First-principles data

[r²SCAN+rVV10] ZnGaPS in Cc, monoclinic, non-spin-polarized: atomic volume = 19.9 Å³/atom
[DFT (LDA)] titanium monoselenide in P63/mmc, hexagonal: bulk modulus B = 137 GPa
[r²SCAN+rVV10, without spin-orbit coupling, over all directions] KNd2AgS4 in Cmcm, orthorhombic: CBM effective mass = 0.75 m₀
[DFT-HSE06] Ba8ZrW16O51(TeO3)7 in Cm, monoclinic: theoretical band-gap energy = 4.13 eV
[DFT-r2SCAN] fluorite-type lutetium dihydride in Fm-3m, cubic: bulk modulus B = 97 GPa
[DFT-r2SCAN] LuCuO2 in R-3m: density ρ = 7.76 g/cm^3, crystal binding energy relative to isolated atoms = 6.05 eV/atom
[HSE06+D3] CuIn3P2Te2 in P-4m2, tetragonal: atomic volume = 26.8 Å³/atom
[r²SCAN+rVV10] MnTa2Te6 in C2/m, monoclinic: modulus of elasticity in shear = 19 GPa, modulus of elasticity = 49 GPa